Calculated properties

Calculations on C14H8O2 (P21/c) (at 0.5 GPa) with HSE06+D3 yield a d<sub>max</sub> from O to its first coordination shell of 1.224 angstrom and a ΔV/V<sub>0</sub> of -3.871 %. Calculations on fergusonite lutetium orthoniobate (ε_[010] = +2%, uniaxial) with HSE yield a d<sub>max</sub> from O to its first coordination shell of 1.911 angstrom and a mean transverse normal strain of -0.380 %. With r²SCAN, we obtain for LaTeO (Cmce) ((001) biaxial strain, ε = +1.5%) a d<sub>max</sub> from O to its first coordination shell of 2.535 angstrom and an ε<sub>zz</sub> (z normal to the (001) plane) of -1.124 %. Calculations on WTiIr<sub>2</sub>O<sub>8</sub> (Cmm2) ((100) biaxial strain, ε = -0.5%) with r²SCAN yield a d<sub>max</sub> from O to its first coordination shell of 2.065 angstrom and an ε<sub>zz</sub> (z normal to the (100) plane) of 0.234 %.